Calculated properties

Compound & Case & Functional & Remark & N 1s binding energy minus that of N bonded to 2 C and one Hf in Hf(NMe2)4 gas [eV] \\
\hline
clean anatase-TiO$_{2}$(101) slab & N atom (in C6H18HfN3; bonded to 2 C and Hf) of the adsorbed product of the step Hf(NMe2)4 → Hf(NMe2)3* + NMe2*, surface concentration Γ = 0.86 nm⁻² & PBEsol ΔSCF on r2SCAN+rVV10 geometries & not checked against measurements; the product may have lower forms & 0.33 \\